{"formula": "electron-attachment-induced dissociation of gaseous TeH into Te⁻ and a neutral hydrogen atom", "xc": "r2SCAN-D4//ωB97X-D3(BJ)", "remark": "not checked against measurements", "Eth (thermochemical, 0 K) [eV]": 0.82}
{"formula": "the gas-phase ion-pair formation e⁻ + YCl3(NHMe2) → YCl3⁻ + HNMe2⁺ + e⁻", "xc": "r2SCAN-D4//ωB97X-D3(BJ)", "remark": "not checked against measurements", "Eth (thermochemical, 0 K) [eV]": 8.02}
{"formula": "the gas-phase dissociative electron attachment e⁻ + IrCp(cod) → Ir(cod) + Cp⁻", "case": "cod: 1,5-cyclooctadiene", "xc": "B2GP-PLYP-D3(BJ)//ωB97X-D3(BJ)", "remark": "not checked against measurements", "Eth (thermochemical, 0 K) [eV]": 3.38}
{"formula": "electron-induced loss of a singly charged iodine cation from gas-phase MnI2 leaving neutral MnI and 2 free electrons", "xc": "ωB97M-V//ωB97X-D3(BJ)", "remark": "not checked against measurements; includes a large, rough spin-orbit shift", "Eth (thermochemical, 0 K) [eV]": 13.59}
{"formula": "PH(g) + e⁻ → P(g) + H⁻(g)", "xc": "PBE0-D3(BJ)//ωB97X-D3(BJ)", "remark": "not checked against measurements", "Eth (thermochemical, 0 K) [eV]": 2.47}
{"formula": "formation of the Co(CO)2⁺/F⁻ ion pair in electron collisions with free CoF(CO)2 molecules", "xc": "B2GP-PLYP-D3(BJ)//ωB97X-D3(BJ)", "remark": "not checked against measurements; spin-contaminated", "Eth (thermochemical, 0 K) [eV]": 7.95}
{"formula": "gas-phase dissociative ionization e⁻ + SiMe3(OEt) → SiMe3 + OEt⁺ (rearranged) + 2 e⁻", "xc": "B2GP-PLYP-D3(BJ)//ωB97X-D3(BJ)", "remark": "not checked against measurements", "Eth (thermochemical, 0 K) [eV]": 11.31}
{"formula": "gas-phase dissociative electron attachment e⁻ + MgH(tBu) → Mg(tBu) + H⁻", "xc": "ωB97M-V//ωB97X-D3(BJ)", "remark": "not checked against measurements", "Eth (thermochemical, 0 K) [eV]": 2.15}
{"formula": "the gas-phase ion-pair formation e⁻ + AlMe2(NSi2H6) → AlMe(NSi2H6)⁺ (rearranged) + CH3⁻ + e⁻", "xc": "CCSD(T)//ωB97X-D3(BJ)", "remark": "not checked against measurements", "Eth (thermochemical, 0 K) [eV]": 9.65}
{"formula": "electron-induced dipolar dissociation of gaseous CH3CF2CH3 into CH3CF2⁺ and CH3⁻", "case": "parent molecule: 2,2-difluoropropane", "xc": "B2GP-PLYP-D3(BJ)//ωB97X-D3(BJ)", "remark": "not checked against measurements", "Eth (thermochemical, 0 K) [eV]": 11.75}
{"formula": "electron-induced loss of a singly charged fluorine cation from gas-phase RuF5 leaving neutral RuF4 and 2 free electrons", "xc": "PBE0-D3(BJ)//ωB97X-D3(BJ)", "remark": "not checked against measurements", "Eth (thermochemical, 0 K) [eV]": 19.98}
{"formula": "gas-phase dissociative ionization e⁻ + NiCp(OH) → Ni(OH)⁺ + Cp + 2 e⁻", "xc": "r2SCAN-D4//ωB97X-D3(BJ)", "remark": "not checked against measurements", "Eth (thermochemical, 0 K) [eV]": 11.98}
{"formula": "gas-phase dissociative ionization e⁻ + SnH3(SiMe3) → SnH3 + SiMe3⁺ + 2 e⁻", "xc": "CCSD(T)//ωB97X-D3(BJ)", "remark": "not checked against measurements", "Eth (thermochemical, 0 K) [eV]": 9.23}
{"formula": "gas-phase dissociative electron attachment e⁻ + Et2S → CH3CH2SCH2⁻ + CH3", "case": "parent molecule: diethyl sulfide", "xc": "r2SCAN-D4//ωB97X-D3(BJ)", "remark": "not checked against measurements", "Eth (thermochemical, 0 K) [eV]": 2.61}
{"formula": "the gas-phase ion-pair formation e⁻ + InMe2(NMe2) → InMe(NMe2)⁺ + CH3⁻ + e⁻", "xc": "CCSD(T)//ωB97X-D3(BJ)", "remark": "not checked against measurements", "Eth (thermochemical, 0 K) [eV]": 8.82}
{"formula": "the gas-phase dissociative ionization e⁻ + RhO → Rh + O⁺ + 2 e⁻", "xc": "ωB97M-V//ωB97X-D3(BJ)", "remark": "not checked against measurements; a ground state's spin is unsure; an atom's spin-orbit lowering may be too small", "Eth (thermochemical, 0 K) [eV]": 17.83}
{"formula": "reaction SiOFBr(g) + e⁻ → SiOBr⁺(g) + F(g) + 2e⁻", "xc": "r2SCAN-D4//ωB97X-D3(BJ)", "remark": "not checked against measurements", "Eth (thermochemical, 0 K) [eV]": 15.10}
{"formula": "dissociative electron ionisation of an isolated CH2FCF2 molecule into CF2⁺, neutral CH2F and 2 outgoing electrons", "case": "parent molecule: 1,1,2-trifluoroethyl radical", "xc": "PBE0-D3(BJ)//ωB97X-D3(BJ)", "remark": "not checked against measurements", "Eth (thermochemical, 0 K) [eV]": 13.75}
{"formula": "formation of the BHF⁺/H⁻ ion pair in electron collisions with free BH2F molecules", "xc": "CCSD(T)//ωB97X-D3(BJ)", "remark": "not checked against measurements", "Eth (thermochemical, 0 K) [eV]": 11.64}
{"formula": "the gas-phase dissociative ionization e⁻ + Al(nBu)Cl2 → AlCl2⁺ + nBu + 2 e⁻", "xc": "CCSD(T)//ωB97X-D3(BJ)", "remark": "not checked against measurements", "Eth (thermochemical, 0 K) [eV]": 11.26}
{"formula": "the gas-phase dissociative electron attachment e⁻ + TeMeCl → TeMe⁻ + Cl", "xc": "r2SCAN-D4//ωB97X-D3(BJ)", "remark": "not checked against measurements", "Eth (thermochemical, 0 K) [eV]": 1.02}
{"formula": "the gas-phase dissociative electron attachment e⁻ + Ni(CO)(PH3) → Ni(PH3)⁻ + CO", "xc": "r2SCAN-D4//ωB97X-D3(BJ)", "remark": "not checked against measurements; the double hybrid and the other functionals disagree", "Eth (thermochemical, 0 K) [eV]": 2.37}
{"formula": "dissociative attachment process e + S(O)H2 → O⁻ + H2S in the gas phase", "xc": "PBE0-D3(BJ)//ωB97X-D3(BJ)", "remark": "not checked against measurements", "Eth (thermochemical, 0 K) [eV]": 1.42}
{"formula": "dissociative electron ionisation of an isolated CF3CH2 molecule into CF3⁺, neutral CH2 and 2 outgoing electrons", "case": "parent molecule: 2,2,2-trifluoroethyl radical", "xc": "PBE0-D3(BJ)//ωB97X-D3(BJ)", "remark": "not checked against measurements", "Eth (thermochemical, 0 K) [eV]": 13.58}